Simulation summary

reduced-density amorphous InGaZnO4 (ρ = 5.24 g cm⁻³), O atom (bonded to 2 In and 1 Zn; 2.88 Å from the defect) at interstitial H (charge -1; as a hydroxyl; nearest metals Zn at 2.7 Å, In at 2.7 Å, Ga at 3.0 Å, Ga at 3.1 Å and In at 3.2 Å) by HSE06 on r2SCAN geometries (remark: such values missed their lab check; a learned potential made the glass; metals trap two of the electrons, and in HSE06 such forms are almost never as stable as charge +1; includes a lasting rearrangement of the glass) → ¹⁷O quadrupolar coupling constant C_Q 5.85 MHz